Relaxed structures from a DFT study of interstitial Mn in GaAl3P4 (P-43m)

They can include metastable forms and reference structures, such as a clean host or a free molecule. Learned potentials proposed many of the starting structures, and made any amorphous part.

A periodic cell (Al18Ga6MnP24, charge +3, net moment 4 μB), relaxed in HSE06:
49
Lattice="-5.4726 -5.4726 5.4726 -5.4726 5.4726 5.4726 -5.4726 0 -10.9453" pbc="T T T"
P -6.824 1.342 -6.858
Al -8.206 -2.614 -5.476
Ga -5.463 -0.002 -5.455
Al -8.209 2.608 -5.475
P -9.587 -4.069 -4.085
P -6.819 -1.353 -4.082
P -9.593 1.34 -4.092
Al -10.898 2.785 -2.785
Al -10.991 -2.688 -2.694
Al -8.192 0.002 -2.731
Al -2.748 -0.007 -2.742
Al -5.413 2.668 -2.672
P -6.826 -4.083 -1.354
P -9.542 -1.385 -1.383
P -4.104 -1.357 -1.375
P -12.3 1.403 -1.393
P -6.85 1.372 -1.357
P -9.588 4.086 -1.337
Al -8.194 -2.735 0.018
Mn -13.681 -0.004 -0.003
Ga -10.811 -0.007 0.007
Ga -5.472 -0.017 -0.005
Ga -0.132 -0.012 -0.017
Al -8.192 2.735 0.011
P -9.57 -4.094 1.359
P -12.299 -1.384 1.392
P -6.838 -1.356 1.369
P -1.401 -1.385 1.378
P -9.556 1.39 1.391
P -4.092 1.372 1.351
P -6.838 4.125 1.372
Al -5.483 -2.735 2.716
Al -8.194 -0.007 2.737
Al -2.751 0.003 2.725
Al -10.933 2.737 2.75
Al -5.532 2.666 2.664
Al -13.681 -0.006 2.859
P -6.858 -4.083 4.078
P -4.122 -1.355 4.076
P -9.578 -1.349 4.094
P -6.846 1.379 4.109
P -4.115 4.088 4.073
Ga -5.478 -0.004 5.447
Al -8.223 -2.737 5.455
Ga -10.944 -0.01 5.468
Al -8.223 2.737 5.451
P -6.828 -1.385 6.802
P -9.592 1.389 6.821
Al -8.206 -0.003 8.079

A periodic cell (Al18Ga6MnP24, charge -3), relaxed in HSE06:
49
Lattice="-5.4726 -5.4726 5.4726 -5.4726 5.4726 5.4726 -5.4726 0 -10.9453" pbc="T T T"
Al -8.198 -0.001 -8.191
P -6.829 1.396 -6.861
P -9.571 -1.373 -6.829
Ga -10.938 -0.002 -5.462
Ga -5.473 0.012 -5.488
Al -8.195 2.725 -5.456
Ga -10.927 5.448 -5.466
Al -8.21 -2.736 -5.407
P -9.607 -4.118 -4.139
P -12.299 -1.376 -4.092
P -6.814 -1.345 -4.142
P -9.569 1.357 -4.093
Mn -8.2 -2.755 -2.736
Al -10.868 -2.731 -2.738
Al -5.553 -2.733 -2.737
Al -8.209 -0.074 -2.738
Al -13.663 0.009 -2.731
Al -2.759 0.009 -2.747
Al -10.934 2.727 -2.722
Al -5.486 2.727 -2.748
P -4.121 -1.373 -1.385
P -12.326 1.387 -1.354
P -6.852 1.358 -1.381
P -9.565 4.12 -1.386
P -9.608 -1.34 -1.337
Al -8.21 -2.729 -0.063
Ga -10.953 0.011 0.019
Ga -5.481 0 -0.012
Al -8.229 2.726 -0.018
P -9.569 -4.082 1.352
P -12.334 -1.356 1.391
P -6.847 -1.372 1.355
P -9.591 1.395 1.388
P -4.092 1.364 1.367
P -6.865 4.077 1.385
Al -5.473 -2.728 2.736
Al -8.221 0 2.718
Al -13.685 0.062 2.737
Al -5.475 2.721 2.736
P -6.841 -4.112 4.09
P -9.567 -1.388 4.095
P -12.29 1.355 4.14
P -6.854 1.364 4.106
P -4.084 4.079 4.085
Al -8.189 -2.738 5.47
Ga -10.971 -0.023 5.464
Al -8.233 2.736 5.47
P -9.579 1.363 6.849
P -6.854 4.08 6.85

A periodic cell (Al18Ga6MnP24, charge -3, net moment 2 μB), relaxed in HSE06:
49
Lattice="-5.4726 -5.4726 5.4726 -5.4726 5.4726 5.4726 -5.4726 0 -10.9453" pbc="T T T"
P -6.854 1.393 -6.855
Al -8.208 -2.733 -5.483
Ga -10.945 -0.009 -5.465
Ga -5.437 0.06 -5.525
Al -8.199 2.729 -5.443
P -9.643 -4.113 -4.185
P -6.791 -1.334 -4.163
P -9.57 1.357 -4.092
Mn -8.204 -2.757 -2.738
Al -10.937 -2.739 -2.738
Al -5.487 -2.739 -2.736
Al -13.671 -0.004 -2.733
Al -8.21 -0.049 -2.737
Al -2.752 -0.005 -2.74
Al -10.92 2.733 -2.727
Al -5.5 2.732 -2.746
P -4.103 -1.371 -1.367
P -12.315 1.39 -1.373
P -6.852 1.358 -1.38
P -9.551 4.13 -1.398
P -9.628 -1.339 -1.313
Al -8.215 -2.736 0.01
Ga -5.476 -0.009 -0.009
Ga -10.983 0.063 0.048
Al -8.222 2.73 -0.03
P -9.581 -4.086 1.374
P -6.836 -1.365 1.375
P -12.338 -1.344 1.393
P -9.569 1.395 1.383
P -4.094 1.362 1.362
P -6.861 4.075 1.39
Al -5.475 -2.734 2.736
Al -8.208 -0.005 2.73
Al -2.74 -0.005 2.742
Al -13.682 0.089 2.733
Al -5.474 2.724 2.736
P -6.845 -4.127 4.087
P -9.56 -1.391 4.091
P -4.115 -1.364 4.097
P -6.854 1.362 4.109
P -4.088 4.074 4.083
P -12.254 1.355 4.185
Ga -5.503 5.395 5.436
Al -8.195 -2.739 5.466
Ga -10.918 -0.076 5.508
Al -8.226 2.735 5.477
P -6.849 -1.37 6.839
P -9.574 1.348 6.857
P -6.861 4.08 6.855

A periodic cell (Al18Ga6MnP24, charge -2, net moment 1 μB), relaxed in HSE06 with forces of up to 0.11 eV/Å left:
49
Lattice="-5.4726 -5.4726 5.4726 -5.4726 5.4726 5.4726 -5.4726 0 -10.9453" pbc="T T T"
Al -8.209 0.005 -8.207
P -6.855 1.381 -6.846
Al -8.209 -2.736 -5.505
Ga -10.94 0 -5.466
Ga -5.448 0.028 -5.511
Al -8.206 2.732 -5.45
P -9.636 -4.101 -4.183
P -6.799 -1.359 -4.155
P -9.568 1.353 -4.093
P -4.119 1.374 -4.094
Mn -8.206 -2.756 -2.738
Al -10.954 -2.742 -2.742
Al -8.211 -0.053 -2.736
Al -13.668 0.004 -2.731
Al -2.753 0.003 -2.743
Al -10.921 2.735 -2.733
Al -5.501 2.734 -2.74
P -4.099 -1.366 -1.366
P -12.303 1.377 -1.378
P -6.854 1.353 -1.379
P -9.553 4.125 -1.392
P -9.623 -1.366 -1.318
Al -8.213 -2.738 0.032
Ga -10.973 0.029 0.036
Ga -5.48 -0.001 -0.009
Al -8.216 2.734 -0.023
P -6.839 -1.36 1.38
P -12.34 -1.349 1.391
P -9.568 1.384 1.373
P -4.098 1.37 1.36
P -6.856 4.084 1.382
Al -5.475 -2.735 2.736
Al -8.212 0.007 2.733
Al -13.683 0.074 2.735
Al -10.945 2.731 2.741
Al -5.473 2.72 2.735
P -6.845 -4.114 4.088
P -9.567 -1.387 4.09
P -4.11 -1.36 4.091
P -6.85 1.371 4.111
P -4.09 4.083 4.088
P -12.26 1.367 4.184
Ga -5.494 5.422 5.448
Al -8.196 -2.743 5.465
Ga -10.924 -0.05 5.495
Al -8.225 2.73 5.479
P -6.849 -1.366 6.836
P -9.575 1.36 6.858
P -6.853 4.085 6.853

A periodic cell (Al18Ga6MnP24, charge -2, net moment 3 μB), relaxed in HSE06:
49
Lattice="-5.4726 -5.4726 5.4726 -5.4726 5.4726 5.4726 -5.4726 0 -10.9453" pbc="T T T"
P -6.855 1.379 -6.85
Al -8.22 -2.737 -5.493
Ga -5.442 0.056 -5.508
Al -8.208 2.732 -5.469
P -9.613 -4.134 -4.14
P -6.817 -1.338 -4.131
P -9.589 1.382 -4.111
Al -10.966 -2.738 -2.746
Mn -8.206 -2.748 -2.74
Al -2.738 -0.002 -2.73
Al -8.209 0.056 -2.738
Al -10.944 2.734 -2.729
Al -5.477 2.734 -2.744
P -4.104 -1.359 -1.363
P -12.326 1.381 -1.378
P -6.832 1.382 -1.361
P -9.577 4.094 -1.367
P -9.599 -1.339 -1.349
Al -8.201 -2.736 0.02
Ga -5.471 -0.004 0.002
Ga -10.979 0.059 0.033
Al -8.215 2.732 -0.004
P -9.57 -4.093 1.378
P -12.313 -1.38 1.364
P -6.836 -1.362 1.375
P -1.396 -1.391 1.381
P -9.568 1.379 1.379
P -4.094 1.368 1.366
P -6.856 4.085 1.391
Al -5.474 -2.731 2.735
Al -13.682 -0.025 2.733
Al -8.206 -0.004 2.736
Al -2.744 -0.005 2.738
Al -10.929 2.733 2.746
Al -5.474 2.728 2.735
P -6.837 -4.115 4.098
P -9.554 -1.39 4.094
P -4.115 -1.362 4.099
P -12.284 1.336 4.142
P -6.853 1.369 4.104
P -4.095 4.085 4.081
Ga -5.502 5.396 5.445
Al -8.195 -2.737 5.472
Ga -10.92 -0.076 5.5
Ga -5.478 -0.004 5.47
Al -8.226 2.737 5.473
P -6.846 -1.36 6.836
P -9.582 1.358 6.846
Al -8.212 -0.002 8.202

A periodic cell (Al18Ga6MnP24, charge +2, net moment 5 μB), relaxed in DD-RSH-CAM:
49
Lattice="-5.4726 -5.4726 5.4726 -5.4726 5.4726 5.4726 -5.4726 0 -10.9453" pbc="T T T"
P -6.828 1.339 -6.858
Al -8.206 -2.611 -5.475
Ga -5.461 0.003 -5.454
Al -8.209 2.617 -5.474
P -9.603 -4.061 -4.065
P -6.821 -1.359 -4.08
P -9.589 1.336 -4.092
Al -10.892 2.795 -2.796
Al -10.996 -2.679 -2.683
Al -8.188 0.007 -2.732
Al -2.749 -0.007 -2.745
Al -5.415 2.675 -2.675
P -6.823 -4.084 -1.358
P -9.533 -1.388 -1.38
P -4.103 -1.364 -1.378
P -12.285 1.412 -1.415
P -6.85 1.368 -1.36
P -9.581 4.083 -1.34
Al -8.186 -2.74 0.02
Mn -13.68 0.001 -0.004
Ga -10.811 0.004 0.005
Ga -5.471 -0.009 -0.004
Ga -0.131 0 -0.012
Al -8.188 2.734 0.013
P -9.564 -4.097 1.364
P -12.288 -1.411 1.409
P -6.841 -1.364 1.37
P -1.411 -1.388 1.375
P -9.545 1.386 1.396
P -4.092 1.369 1.353
P -6.844 4.116 1.37
Al -5.485 -2.733 2.723
Al -8.192 -0.008 2.74
Al -2.755 0.008 2.726
Al -10.932 2.739 2.744
Al -5.528 2.675 2.667
Al -13.679 0.004 2.857
P -6.869 -4.087 4.073
P -9.571 -1.358 4.096
P -4.12 -1.362 4.075
P -6.852 1.377 4.103
P -4.126 4.061 4.055
Ga -5.482 0.002 5.445
Al -8.23 2.734 5.447
Al -8.227 -2.738 5.453
Ga -10.944 -0.008 5.469
P -6.833 -1.39 6.807
P -9.594 1.39 6.825
Al -8.209 0.005 8.08

A periodic cell (Al18Ga6MnP24, charge +1, net moment 4 μB), relaxed in DD-RSH-CAM:
49
Lattice="-5.4726 -5.4726 5.4726 -5.4726 5.4726 5.4726 -5.4726 0 -10.9453" pbc="T T T"
P -6.827 1.33 -6.861
Al -8.21 -2.65 -5.475
Ga -5.458 0.004 -5.46
Al -8.208 2.596 -5.475
P -9.611 -4.067 -4.06
P -6.828 -1.36 -4.089
P -9.589 1.332 -4.088
Al -10.897 2.771 -2.786
Al -10.993 -2.7 -2.691
Al -5.464 -2.722 -2.734
Al -8.19 0.009 -2.73
Al -2.744 -0.008 -2.74
Al -5.425 2.686 -2.691
P -6.819 -4.077 -1.363
P -9.542 -1.388 -1.386
P -4.097 -1.365 -1.372
P -12.281 1.409 -1.417
P -6.846 1.371 -1.361
P -9.576 4.085 -1.351
Al -8.197 -2.737 0.009
Mn -13.678 -0.003 -0.001
Ga -10.832 0.02 -0.006
Ga -5.474 -0.014 -0.003
Ga -0.112 0.019 -0.007
Al -8.194 2.737 0.006
P -9.559 -4.101 1.366
P -12.299 -1.419 1.401
P -6.848 -1.366 1.371
P -1.397 -1.387 1.378
P -9.555 1.391 1.391
P -4.098 1.369 1.353
P -6.843 4.116 1.37
Al -5.478 -2.723 2.726
Al -8.2 -0.006 2.735
Al -2.752 0.009 2.722
Al -5.517 2.687 2.683
Al -13.679 0.022 2.839
P -6.863 -4.08 4.073
P -9.572 -1.358 4.097
P -4.114 -1.359 4.08
P -6.852 1.372 4.101
P -4.117 4.053 4.068
Al -8.223 -2.736 5.461
Ga -10.943 -0.006 5.469
Ga -5.483 0.003 5.454
Al -8.217 2.736 5.457
P -6.841 -1.387 6.817
P -9.592 1.395 6.828
Al -8.209 0.022 8.103

A periodic cell (Al18Ga6MnP24, net moment 3 μB), relaxed in DD-RSH-CAM:
49
Lattice="-5.4726 -5.4726 5.4726 -5.4726 5.4726 5.4726 -5.4726 0 -10.9453" pbc="T T T"
P -6.827 1.336 -6.858
Al -8.203 -2.626 -5.48
Ga -5.456 -0.004 -5.465
Al -8.208 2.627 -5.478
P -9.602 -4.066 -4.067
P -6.827 -1.352 -4.086
P -9.588 1.337 -4.093
Al -10.902 2.776 -2.783
Al -10.986 -2.698 -2.696
Al -5.467 -2.731 -2.738
Al -8.201 0.001 -2.732
Al -2.742 -0.006 -2.748
Al -5.431 2.692 -2.694
P -6.824 -4.078 -1.359
P -9.552 -1.386 -1.378
P -4.098 -1.367 -1.381
P -12.284 1.413 -1.414
P -6.849 1.367 -1.363
P -9.573 4.085 -1.36
Al -8.197 -2.734 0.01
Mn -13.679 0.003 -0.006
Ga -10.841 0.002 0.006
Ga -5.474 -0.014 -0.004
Ga -0.111 0 -0.019
Al -8.194 2.739 0.002
P -9.562 -4.095 1.366
P -12.295 -1.415 1.413
P -6.847 -1.368 1.379
P -9.547 1.393 1.39
P -4.096 1.366 1.354
P -6.841 4.111 1.366
Al -5.473 -2.73 2.733
Al -8.202 -0.003 2.741
Al -2.741 0.002 2.723
Al -5.512 2.69 2.687
Al -13.672 0.005 2.833
P -6.872 -4.079 4.073
P -9.57 -1.365 4.099
P -4.111 -1.351 4.077
P -6.85 1.374 4.103
P -4.131 4.058 4.063
Al -8.22 -2.733 5.468
Ga -10.94 -0.001 5.469
Ga -5.483 -0.006 5.459
Al -8.219 2.736 5.455
P -6.842 -1.386 6.829
P -9.588 1.394 6.829
P -6.866 4.084 6.844
Al -8.214 0.003 8.114

A periodic cell (Al18Ga6MnP24, charge -1, net moment 2 μB), relaxed in DD-RSH-CAM:
49
Lattice="-5.4726 -5.4726 5.4726 -5.4726 5.4726 5.4726 -5.4726 0 -10.9453" pbc="T T T"
P -6.858 -1.385 -9.559
P -6.872 1.376 -6.849
Al -8.218 -2.735 -5.53
Ga -5.434 0.055 -5.523
Al -8.217 2.732 -5.466
P -9.617 -4.136 -4.143
P -6.804 -1.34 -4.144
P -9.587 1.38 -4.108
P -4.105 1.373 -4.085
Al -11.007 -2.734 -2.747
Mn -8.208 -2.74 -2.739
Al -2.74 0.001 -2.735
Al -8.211 0.06 -2.736
Al -10.94 2.735 -2.735
Al -5.48 2.734 -2.737
P -4.084 -1.365 -1.358
P -12.317 1.374 -1.389
P -6.834 1.381 -1.365
P -9.579 4.088 -1.364
P -9.618 -1.342 -1.331
Ga -5.473 -0.003 -0.004
Ga -10.989 0.057 0.049
Al -8.205 2.734 -0.007
Al -8.204 -2.733 0.058
P -12.314 -1.388 1.364
P -6.831 -1.363 1.385
P -9.549 1.377 1.377
P -4.097 1.377 1.365
P -6.856 4.087 1.389
Al -5.474 -2.736 2.736
Al -13.682 -0.065 2.734
Al -8.201 0.001 2.739
Al -2.747 0.001 2.732
Al -10.89 2.736 2.745
Al -5.475 2.72 2.736
P -6.844 -4.104 4.091
P -9.562 -1.385 4.086
P -4.115 -1.363 4.087
P -12.28 1.335 4.146
P -6.852 1.377 4.108
P -4.091 4.086 4.082
Ga -5.512 5.408 5.432
Al -8.205 -2.744 5.463
Ga -10.908 -0.064 5.51
Ga -5.474 -0.004 5.473
Al -8.215 2.731 5.481
P -6.866 -1.364 6.828
P -9.576 1.371 6.853
Al -8.209 0.002 8.206

A periodic cell (Al18Ga6MnP24, charge +3, net moment 4 μB), relaxed in DD-RSH-CAM with forces of up to 0.17 eV/Å left:
49
Lattice="-5.4726 -5.4726 5.4726 -5.4726 5.4726 5.4726 -5.4726 0 -10.9453" pbc="T T T"
P -6.831 1.344 -6.858
Al -8.206 -2.617 -5.475
Ga -5.462 -0.004 -5.455
Al -8.209 2.616 -5.475
P -9.602 -4.05 -4.065
P -6.821 -1.354 -4.079
P -9.585 1.342 -4.092
Al -10.889 2.793 -2.796
Al -10.999 -2.679 -2.683
Al -8.191 -0.001 -2.728
Al -2.747 -0.011 -2.744
Al -5.402 2.666 -2.664
P -6.827 -4.077 -1.354
P -9.538 -1.385 -1.38
P -4.101 -1.36 -1.379
P -12.285 1.422 -1.414
P -6.849 1.374 -1.358
P -9.582 4.089 -1.341
Al -8.193 -2.737 0.02
Mn -13.681 -0.003 -0.003
Ga -10.812 -0.006 0.01
Ga -5.471 -0.023 -0.004
Ga -0.13 -0.01 -0.02
Al -8.195 2.732 0.008
P -9.564 -4.094 1.364
P -12.282 -1.406 1.416
P -6.841 -1.36 1.373
P -1.406 -1.385 1.374
P -9.55 1.394 1.395
P -4.094 1.374 1.352
P -6.848 4.122 1.366
Al -5.483 -2.738 2.718
Al -8.196 -0.011 2.737
Al -2.752 0 2.722
Al -10.933 2.734 2.748
Al -5.543 2.664 2.656
Al -13.677 -0.002 2.857
P -4.131 4.065 4.049
P -6.865 -4.079 4.073
P -9.567 -1.351 4.101
P -4.119 -1.356 4.073
P -6.852 1.378 4.104
Ga -5.479 -0.005 5.447
Al -8.223 2.735 5.449
Al -8.22 -2.74 5.459
Ga -10.944 -0.013 5.468
P -6.833 -1.383 6.807
P -9.591 1.395 6.821
Al -8.21 0 8.081

A periodic cell (Al18Ga6MnP24, charge -3), relaxed in DD-RSH-CAM:
49
Lattice="-5.4726 -5.4726 5.4726 -5.4726 5.4726 5.4726 -5.4726 0 -10.9453" pbc="T T T"
Al -8.205 0.005 -8.206
P -6.834 1.387 -6.865
Al -8.247 -2.721 -5.465
Ga -5.426 0.025 -5.53
Al -8.201 2.72 -5.467
P -9.616 -4.155 -4.144
P -6.819 -1.318 -4.132
P -9.583 1.377 -4.107
Al -10.929 -2.717 -2.773
Mn -8.201 -2.76 -2.741
Al -5.493 -2.72 -2.699
Al -13.681 0.012 -2.734
Al -8.21 0.001 -2.738
Al -2.74 0.013 -2.741
Al -10.943 2.723 -2.727
Al -5.48 2.721 -2.745
P -4.095 -1.356 -1.374
P -12.332 1.385 -1.354
P -6.841 1.377 -1.365
P -9.563 4.082 -1.385
P -9.601 -1.317 -1.345
Al -8.175 -2.717 -0.008
Ga -5.473 0.003 -0.004
Al -8.222 2.722 -0.004
Ga -10.997 0.025 0.058
P -9.565 -4.087 1.353
P -12.331 -1.392 1.385
P -6.842 -1.356 1.377
P -9.588 1.385 1.394
P -4.083 1.381 1.37
P -6.868 4.076 1.396
Al -5.474 -2.725 2.735
Al -13.683 -0.005 2.736
Al -8.214 0.005 2.732
Al -5.474 2.725 2.734
P -6.836 -4.107 4.091
P -9.554 -1.396 4.083
P -4.105 -1.356 4.094
P -12.28 1.316 4.147
P -6.863 1.382 4.102
P -4.082 4.075 4.075
Ga -5.499 5.395 5.442
Al -8.192 -2.735 5.468
Ga -10.922 -0.077 5.501
Ga -5.475 0.001 5.475
Al -8.228 2.739 5.474
P -6.855 -1.357 6.844
P -9.583 1.367 6.852
P -6.867 4.076 6.862

A periodic cell (Al18Ga6MnP24, charge -3, net moment 4 μB), relaxed in DD-RSH-CAM:
49
Lattice="-5.4726 -5.4726 5.4726 -5.4726 5.4726 5.4726 -5.4726 0 -10.9453" pbc="T T T"
P -6.872 1.383 -6.856
Al -8.221 -2.731 -5.523
Ga -5.425 0.07 -5.53
Al -8.215 2.733 -5.468
P -9.624 -4.144 -4.148
P -6.802 -1.324 -4.147
P -9.587 1.379 -4.111
Al -10.999 -2.732 -2.747
Mn -8.208 -2.746 -2.738
Al -2.741 0.004 -2.737
Al -8.211 0.058 -2.737
Al -10.943 2.736 -2.738
Al -5.479 2.734 -2.734
P -4.085 -1.365 -1.362
P -12.324 1.386 -1.388
P -6.835 1.379 -1.362
P -9.578 4.089 -1.368
P -9.619 -1.326 -1.328
Ga -5.469 -0.003 -0.002
Al -8.206 2.735 -0.005
Al -8.201 -2.73 0.051
Ga -10.996 0.073 0.055
P -9.572 -4.088 1.386
P -12.314 -1.385 1.367
P -6.834 -1.362 1.386
P -1.394 -1.392 1.386
P -9.549 1.384 1.384
P -4.095 1.377 1.363
P -6.86 4.08 1.395
Al -5.476 -2.743 2.736
Al -13.681 -0.063 2.734
Al -8.201 0.004 2.741
Al -2.746 0.003 2.731
Al -10.897 2.739 2.745
Al -5.475 2.713 2.735
P -6.842 -4.111 4.091
P -9.552 -1.392 4.085
P -4.114 -1.363 4.085
P -6.854 1.379 4.111
P -4.088 4.078 4.076
P -12.272 1.327 4.15
Ga -5.515 5.39 5.425
Al -8.197 -2.751 5.465
Ga -10.902 -0.082 5.516
Ga -5.477 -0.004 5.471
Al -8.224 2.724 5.481
P -6.865 -1.363 6.834
P -9.581 1.363 6.856
Al -8.209 0.005 8.208

A periodic cell (Al18Ga6MnP24, charge -2, net moment 1 μB), relaxed in DD-RSH-CAM:
49
Lattice="-5.4726 -5.4726 5.4726 -5.4726 5.4726 5.4726 -5.4726 0 -10.9453" pbc="T T T"
P -6.87 1.384 -6.854
Al -8.196 -2.736 -5.512
Ga -10.944 -0.025 -5.465
Ga -5.427 0.066 -5.526
Al -8.206 2.743 -5.468
P -9.627 -4.117 -4.183
P -6.813 -1.292 -4.141
P -9.593 1.397 -4.118
Al -10.963 -2.748 -2.724
Mn -8.205 -2.718 -2.74
Al -13.668 -0.009 -2.734
Al -2.752 -0.009 -2.74
Al -8.212 0.095 -2.735
Al -10.943 2.744 -2.737
P -4.098 -1.385 -1.376
P -12.316 1.387 -1.394
P -6.828 1.398 -1.354
P -9.568 4.104 -1.384
P -9.606 -1.306 -1.336
Al -8.225 -2.741 0.037
Ga -5.476 -0.026 -0.01
Ga -10.992 0.063 0.049
Al -8.216 2.743 -0.005
P -9.578 -4.088 1.394
P -12.328 -1.368 1.385
P -6.844 -1.378 1.382
P -9.552 1.386 1.381
P -4.102 1.351 1.365
P -6.854 4.076 1.395
Al -5.476 -2.752 2.736
Al -10.951 -2.728 2.737
Al -13.685 0.004 2.736
Al -8.208 -0.004 2.732
Al -2.741 -0.006 2.74
Al -10.931 2.728 2.722
Al -5.475 2.707 2.736
P -6.851 -4.124 4.091
P -9.547 -1.396 4.095
P -4.107 -1.378 4.089
P -6.848 1.351 4.108
P -4.094 4.076 4.075
P -12.263 1.352 4.179
Ga -5.508 5.392 5.435
Al -8.198 -2.759 5.477
Ga -10.913 -0.081 5.509
Al -8.225 2.713 5.469
P -6.85 -1.385 6.847
P -9.571 1.348 6.857
P -6.873 4.075 6.851

A periodic cell (Al18Ga6MnP24, charge -2, net moment 5 μB), relaxed in DD-RSH-CAM:
49
Lattice="-5.4726 -5.4726 5.4726 -5.4726 5.4726 5.4726 -5.4726 0 -10.9453" pbc="T T T"
P -6.867 1.364 -6.851
Al -8.222 -2.733 -5.55
Ga -5.415 0.052 -5.535
Al -8.218 2.732 -5.482
P -9.618 -4.152 -4.141
P -6.806 -1.323 -4.141
P -9.592 1.387 -4.116
P -4.098 1.367 -4.085
Al -11.027 -2.733 -2.746
Mn -8.208 -2.741 -2.738
Al -2.729 0.003 -2.733
Al -8.209 0.091 -2.738
Al -10.957 2.734 -2.743
Al -5.465 2.734 -2.731
P -4.089 -1.352 -1.362
P -12.325 1.367 -1.387
P -6.829 1.387 -1.357
P -9.578 4.061 -1.367
P -9.614 -1.324 -1.334
Ga -5.465 0.007 0.005
Al -8.202 2.732 0.01
Al -8.2 -2.731 0.078
Ga -11.007 0.054 0.061
P -12.316 -1.41 1.367
P -6.835 -1.35 1.385
P -1.396 -1.387 1.382
P -9.555 1.364 1.379
P -4.096 1.384 1.367
P -6.856 4.087 1.393
Al -5.475 -2.736 2.736
Al -13.683 -0.099 2.735
Al -8.201 0.005 2.749
Al -2.747 0.004 2.722
Al -10.869 2.737 2.745
Al -5.475 2.72 2.735
P -6.845 -4.094 4.091
P -9.551 -1.388 4.09
P -4.114 -1.351 4.087
P -12.279 1.32 4.144
P -6.854 1.385 4.105
P -4.091 4.085 4.077
Ga -5.532 5.395 5.411
Al -8.2 -2.746 5.472
Ga -10.886 -0.076 5.53
Ga -5.482 0.008 5.464
Al -8.221 2.729 5.473
P -6.858 -1.351 6.832
P -9.577 1.379 6.856
Al -8.218 0.003 8.203
